[LAK on r²SCAN geometries] amorphous InGaZnO4 (cooled at 3 K/ps), O atom (bonded to 1 In, 1 Ga and 2 Zn; 2.86 Å from the defect) at interstitial H (charge -1; as H on metal; nearest metals Ga at 1.6 Å, Zn at 2.0 Å, Zn at 2.4 Å, Ga at 3.1 Å and Zn at 3.1 Å) (remark: such values missed their lab check; a learned potential made the glass; usually not the lowest form at this charge): ¹⁷O quadrupolar coupling constant C_Q = -2.60 MHz
[DFT-r2SCAN] alpha-quartz SiO2 [P3221], vacancy of Si, net spin 1 μB at charge -3 and 0 μB at charge -4, in a metastable form at charge -4 (remark: an unsure charge correction; other motions may carry the capture; one vibration describes it poorly; such barriers missed their lab check, and real ones can be far lower): E_b (Marcus), hole capture, q = -4 = 2.47 eV